DFT results

At the r2SCAN+rVV10 level, the band of the symmetric Ge-Si stretch of SiH2 bonded to two Ge (one mode per cell) at the reacting site after the step SiH2(g) → SiH2* (at neighbouring atoms of two dimers in one row (bare Ge and bare Ge)) on bare Si(001) slab with the (2×1) reconstruction (2.4 nm² supercell) (remark: the product may have lower forms; less sure, as it couples to atoms that were held) shows a harm. freq. of 312 cm^-1 and a harmonic frequency ω of the deuterated analog (D for H) of 304 cm^-1. At the HSE06 at r2SCAN's lattice level, Ti on Si's site next to interstitial H in beta-Si3N4 in P63/m (charge 0, Cs symmetry, local vibrational mode: the 2nd highest of 3, a bend or wag of H across its bond to N) (remark: may lie within the host's longitudinal optical band) shows a harm. freq. of 1164 cm^-1.